Simulation summary

Compound & Case & Theory & Remark & BE(Ru 3d5/2) relative to the Fermi edge with single-line experimental calibration [eV] & ΔEB(Ru 3d5/2) relative to the substrate line [eV] \\
\hline
Ru(0001), with a quarter layer of O in hcp hollows (2×2) & Ru atom (in C7H5O2Ru; bonded to 7 C, and to 2 Ru of the surface) of reacted RuCpEt(CO)2 (split into C7H5O2Ru (on Ru) and C2H5 (on Ru)), coverage 0.99 per nm² & PBEsol ΔSCF on r²SCAN+rVV10 geometries & its lab check passed, but had no case like this; other products may be lower; less sure for a transition metal in a compound & 280.31 & 0.32 \\